DFT results

Calculations on neutral interstitial F in tetragonal NaPdTl2F6 (I4/mmm, no. 139) (30-atom host supercell, chemical potentials taken from the elemental phases) with DFT (r2SCAN) yield a ΔE_f of -1.23 eV.